Computed values

Calculations on the carbon interstitial (C<sub>i</sub>) in beta-N<sub>4</sub>Si<sub>3</sub> (P6<sub>3</sub>/m) (charge +3, spin 1/2, about Cs symmetry, nucleus: N with 3 Si at 1.72 to 1.75 Å, 2.61 Å from the atom with the most spin) with DD-PBE0 on HSE06 geometries yield an isotropic ¹⁴N hyperfine coupling a of 4.19 MHz, an axial ¹⁴N hyperfine coupling b (A∥ = a + 2b) of 1.14 MHz, a quadrupole coupling eQVzz/h of ¹⁴N of -2.22 MHz and a net spin on the atom (in its Voronoi cell) of 0.021 electrons.